DFT results

hybrid DFT (HSE06) predicts that calcio-olivine (Ca2SiO4) has a calculated least direct gap of 6.06 eV and a calculated band gap with spin-orbit coupling of 5.93 eV.

DFT (r2SCAN) gives Ca2Au3Ga6 in P-62m a states at the Fermi level per eV per atom of its element (Ca 3d) of 0.27, a states at the Fermi level per eV per atom of its element (Au 5d) of 0.077, a states at the Fermi level per eV per atom of its element (Ga 4s) of 0.052 and a states at the Fermi level per eV per atom of its element (Ga 4p) of 0.35.

r²SCAN+rVV10 gives the 155Gd Mössbauer spectrum of GdInBr6 in C2 an isomer shift against a source in SmPd3 (Gd) of 0.51 mm/s, a quadrupole coupling (Gd) of 1.28 mm/s, a field gradient Vzz (Gd) of 2.90 ×10²¹ V/m² and a field gradient's asymmetry (Gd) of 0.32.

r²SCAN+U predicts that NpRbCl6 in P-31c has a largest spin moment within a sphere of 2.22 μB and a best other order less best altermagnet of -0.5 meV per magnetic atom.

r²SCAN+rVV10 predicts that Ce2Tl3LiS6 in C2/m has a nearest neighbours (Ce–S) of 2.71 Å, a nearest neighbours (Li–S) of 2.76 Å and a nearest neighbours (Tl–S) of 3.16 Å.

r²SCAN shifted to the HSE06 gap predicts that MoNb4Ba7O20 in P3m1 has a refractive index at long wavelengths of 2.03, an electronic permittivity of 4.14, a refractive index at 589 nm of 2.08, a birefringence at long wavelengths of 0.046, a birefringence at 589 nm of 0.050 and a Abbe number of 32.

DFT (r2SCAN) gives Zn2RuSc2 in I4/mmm a mean interband ε2 from 800 to 2500 nm of 29.

r²SCAN+rVV10 shifted to the HSE06 gap predicts that C16H15BrCl3NO2 in P-1 has a refractive index at long wavelengths of 1.78, an electronic permittivity of 3.15, a refractive index at 589 nm of 1.82, a birefringence at long wavelengths of 0.228, a birefringence at 589 nm of 0.263 and a Abbe number of 19.

DFT (r2SCAN) predicts that MgNb2O6 in P42/mnm has an electron density of states mass of 4.6 m_e, an effective density of conduction states at 300 K of 2.5e+20 per cm³, a distance to the next conduction band of 0.54 eV, a hole mass of 2.0 m_e, a hole density of states mass of 2.0 m_e and an effective density of valence states at 300 K of 7e+19 per cm³.

DFT (r2SCAN) gives Pd7SnSb2 in I4/mmm a mean Bader charge (Pd) of -0.28 e, a mean Bader charge (Sn) of 0.84 e and a mean Bader charge (Sb) of 0.57 e.

DFT (r2SCAN) predicts that CuZrSi in P4/nmm has a colour CIELAB (L*) of 74, a colour CIELAB (a*) of -2, a colour CIELAB (b*) of 0.00 and a colour CIELAB (C*) of 2.

hybrid DFT (HSE06) predicts that PtNiSr2O6 in C2/m has a sizes of the largest moments within atomic spheres (Ni) of 1.75 μB, a sizes of the largest moments within atomic spheres (Pt) of 0.69 μB and a sizes of the largest moments within atomic spheres (O) of 0.23 μB.

DFT (r2SCAN) gives In5Mg2 in I4/mmm a calculated band gap of 0.0 eV.

r²SCAN+rVV10 predicts that SnCaSr2N in P4/mmm has a quadrupole coupling size (N) of 0.427 MHz and a highest NQR line (N) of 0.320 MHz.

DFT (r2SCAN) gives TaWAl2 in Pm a reflectance (450 nm) of 51 %, a reflectance (550 nm) of 54 %, a reflectance (633 nm) of 52 % and a reflectance (650 nm) of 52 %.

Experimentally, TiNiO3 (hexagonal, R-3) has a density of 5 g/cm³ (298 K). r²SCAN+U predicts that TiNiO3 in P1 has a shear modulus of 91.7 GPa, a Young's modulus of 239 GPa, a Poisson ratio of 0.30, a density of 5.07 g/cm³, a hydrostatic bulk modulus of 199 GPa and a universal anisotropy index of 0.06.

In the lab, GaY4SbS9 (orthorhombic) shows a density of 4.269 g/cm³ (X-ray density). DFT (r2SCAN) gives GaY4SbS9 in Aea2 an energy above hull of 0.0 meV/atom, a cohesive energy of 5.03 eV/atom, a density of 4.19 g/cm³ and a formation energy with spin-orbit coupling of -1.798 eV/atom.

DFT (r2SCAN) gives SrAu11Zn in C2/m an electrons per atom (filled shells, Au 5d) of 9.8, a band centre from the Fermi level (filled shells, Au 5d) of -4.38 eV, an electrons per atom (filled shells, Zn 3d) of 10 and a band centre from the Fermi level (filled shells, Zn 3d) of -7.70 eV.

DFT (r2SCAN) gives ZrLi2Rb2S4 in C2/m an energy above hull of 6 meV/atom, a cohesive energy of 4.12 eV/atom and a density of 3.26 g/cm³.

r²SCAN+rVV10 predicts that PuPbNa2Te4 in P2/m has an energy of formation of -1.0 eV/atom.

DFT (r2SCAN) gives SrMg4Sn2 in P42/mnm (remark: metallic, and in good metals electrons carry most of the heat) a bulk over shear modulus of 1.73, a longitudinal sound speed of 4.43 km/s, a transverse sound speed of 2.53 km/s, a mean sound speed of 2.81 km/s, a Debye temperature of 282 K and a minimum lattice thermal conductivity of 0.60 W/(m K).

DFT (r2SCAN) predicts that IrAlLi4O6 in C2 has a mean Bader basin volume (Li) of 2.9 Å³, a mean Bader basin volume (Al) of 3.1 Å³, a mean Bader basin volume (Ir) of 11.2 Å³ and a mean Bader basin volume (O) of 12.9 Å³.

r²SCAN+rVV10 gives C18H4N2O4 in P2_1/c an energy above hull of 354 meV/atom, a cohesive energy of 6.08 eV/atom and a density of 1.61 g/cm³.

DFT (r2SCAN) predicts that Ru5MgSc4 in P4/mmm has a resistivity times mean free path along worst axis of 15.2 ×10⁻¹⁶ Ω m².